Computed values

Q: What does rev-vdW-DF2 give for the tetragonal MoSi2(110) surface (Mo/Si-terminated) containing one Nb-on-Mo point defect 2.3 Å deep (remark: this method missed its lab check on pure metals)?
A: The substitution energy E_sub (Nb on the Mo site, elemental solid reference states) is 0.16 eV and the segregation energy ΔE_seg referenced to a like site 4.6 Å beneath the surface (negative values favour this site) is -0.01 eV.